Simulation summary

Crystal  Case  Theory  Remark  Si Bader charge (ground state) [e]  Bader charge on Si in the core-hole state, including the charge of the hole [e]  Extra electrons in the adsorbate's Bader volumes with the core hole relative to the ground state (overestimate of charge transfer)
4H-SiC(0001) with each outermost Si capped by one OH  Si atom (in SiH3; bonded to 3 H, and to O of the surface) of the adsorbed product of the step O-H* + SiH3(NiPr2) → O-SiH3* + HNiPr2, coverage = 1.02/nm2  r2SCAN on r2SCAN+rVV10 geometries  an idealized termination; the product may have lower forms  2.80  2.23  0.26